DFT results

With harmonic transition-state theory on RPBE//rev-vdW-DF2, we obtain for the reaction Ru(C2H5)(Cp)* → Ru(Cp)* + C2H5* on Ru(10-11) (remark: the barrier may be far too high, as the path may not begin at the reactant's lowest pose) a log10 of the forward rate coefficient in s⁻¹ at 200 °C of 8.9, a log10 of the forward rate coefficient in s⁻¹ at 300 °C of 9.6, a log10 of the forward rate coefficient in s⁻¹ at 400 °C of 10.1 and a log10(k_rev/s⁻¹) at 300 °C, per site at unit coverages of 1.2. With HSE06 hybrid DFT, we obtain for Ir_Pt in free-standing monolayer 1T-PtS2 a stable charge state at midgap Fermi level of -1 e, a most positive stable charge state of 0.00 e and a most negative thermodynamically stable charge of -1 e.